According to DFT-r2SCAN, Ni1 Sn1 (space group P6₃/mmc) has a ΔHf of -0.21 eV atom⁻¹. In experiments on Ni1 Sn1 (phase not stated), the formation enthalpy is -62.7 kJ/mol (298 K).
At the DFT-r2SCAN level, zabuyelite (Li2CO3) (space group C2/c) shows a ΔHf of -2.02 eV atom⁻¹. In experiments on Li2CO3 (C2/c), the formation enthalpy is -1215.9 kJ/mol (298 K).
At the r2SCAN+U level, MnSc2O4 (space group Fd-3m) shows a ΔHf of -3.38 eV atom⁻¹.
At the DFT-r2SCAN level, Fe1 Ga2 Hf6 (space group P6̄2m) shows a ΔHf of -0.32 eV atom⁻¹.